{"formula": "Zn-Nb codoped zincblende GaN with 8.33% and 4.17% of the cations replaced, respectively", "case": "stress-free, Ga42Zn4Nb2N48 SQS supercell, one configuration", "xc": "r2SCAN+rVV10", "cell volume divided by the number of cation sites [Å^3]": 23.00}
{"formula": "aqueous conversion of [Pb(C3H4N2)(OH)(H2O)2]⁺ (seesaw, singlet, ligand bound by 1 ring N, protonated at ring N) to [Pb(C3H4N2)(OH)]⁺ (bent, singlet, ligand bound by 1 ring N, protonated at ring N)", "case": "balanced by liquid water; ligand, in any protonation state: imidazole", "xc": "LC-ωPBE-D3(BJ)/SMD//B3LYP-D4 with no outer waters", "remark": "not checked against measurements", "standard free energy change ΔG° at 25 °C [kJ mol⁻¹]": 0.0}
{"formula": "SiHCH3 adsorbed at the (011) face of PtSi with Si termination (axis convention b < a < c)", "xc": "optB88-vdW//rev-vdW-DF2", "remark": "the same calculation in rev-vdW-DF2 missed its lab check", "formation energy taking CH4(g), SiH4(g) and H2(g) as reference states [eV]": -0.32}
{"formula": "InGaZnO4", "sg": "P2/m, No. 10", "case": "gallium–oxygen divacancy (Vac_Ga–Vac_O), ordered cations, at the O site with nearest neighbours 2 Ga + 2 Zn (d_avg = 1.99 Å), spin moment 1 μB in the 0 charge state and 0 μB in the -1 charge state", "xc": "HSE", "ΔQ (0/-1) [amu^½ Å]": 3.21, "max. atomic displacement, 0/-1 [Å]": 0.21}
{"formula": "cyclo[CH2CH2CH2CH2CH2CH] adsorbed on Mo/N-terminated β-Mo2N(001)", "xc": "rev-vdW-DF2", "shortest C–Mo bond length between adsorbate and surface [Å]": 2.24, "shortest H–Mo bond length between adsorbate and surface [Å]": 2.13, "d_max(C-C) within the adsorbate [Å]": 1.54}
{"formula": "hexagonal wurtzite AlN with a cation-site Ca fraction of 2.08% and an anion-site O fraction of 2.08%", "case": "zero pressure, one Al47CaN47O SQS, single-domain state", "xc": "r²SCAN", "remark": "not checked against measurements", "piezoelectric stress constant e33 [C/m2]": 1.50, "piezoelectric stress constant e31 [C/m2]": -0.59, "piezoelectric stress constant e15 [C/m2]": -0.31, "effective thin-film piezoelectric coefficient e31,f [C/m2]": -1.02}
{"formula": "Si(111) with a full monolayer of atomic H in atop positions", "case": "ordered monolayer of the alkene C4H8 (Si-H* + R-CH=CH2 → Si-CH2CH2R*, R = ethyl), 3.13 molecules/nm², 2 per cell", "xc": "rev-vdW-DF2", "remark": "this kind of calculation missed its lab check", "monolayer height, measured from the uncoated surface's highest atom to the molecules' highest atom with H omitted [Å]": 4.9}
{"formula": "ZrSiO4 (amorphous)", "case": "reaction Si-O + H2O → Si-OH + H-O of one molecule with one Si-O bond, at a representative 1.64 Å Si–O bond, with the attacked Si coordinated by 4 O, and the leaving O by 1 Si and 2 Zr at 113° and 132° to that bond", "xc": "r2SCAN+rVV10", "remark": "a learned potential made the glass; other bonds change too; the highest of 3 saddles; the H passes by way of another atom; a higher saddle may lie on the way", "ZPE correction to the TS energy (relative to the gas-phase molecule and the empty glass) [eV]": 0.03}